| formula | symmetry | case | method | remark | result |
|---|---|---|---|---|---|
| AlF5KRb | Pmmm | - | r2SCAN | without LO-TO splitting | highest optical phonon frequency at Γ 636 cm-1 |
| La3CuAl3Si2 | P-62m | - | HSE06 | - | formation energy from the elements -0.6 eV/atom |
| AlPt2SnSr | I-4m2 | - | PBEsol | - | in-plane ρ_0 × λ (⊥ c) 9.761 10⁻¹⁶ Ω m²; out-of-plane (c-axis) ρλ product 20.76 10⁻¹⁶ Ω m²; ν (Hill average) 0.371; polycrystalline longitudinal elastic wave velocity v_l 3.779 km s⁻¹; v_t (polycrystal) 1.713 km s⁻¹; elastic Debye temperature θ_D 207.8 K |
| CLaLuN2O2 | P3m1 | - | r2SCAN | - | formation energy from the elements -2.4 eV/atom |
| Bi4Gd3LaY4 | C2/m | - | SevenNet-0 (machine-learned potential) | - | formation energy from the elements -0.7 eV/atom |
| CuSb2 | Pnnm | - | r2SCAN | - | density of states within about 0.2 eV of the Fermi energy 0.456 states/eV per atom |
| Ni2Si2Yb | I4/mmm | (100) in-plane biaxial strain of +1.5%, no out-of-plane cell relaxation | r2SCAN | - | density of states within about 0.2 eV of the Fermi energy 1.386 states/eV per atom; strain energy 6.011 meV per atom; average in-plane stress (tensile positive) 4.273 GPa |
| Mg2O4Zr | C2/m | - | SevenNet-0 (machine-learned potential) | - | bulk modulus B_0 125 GPa |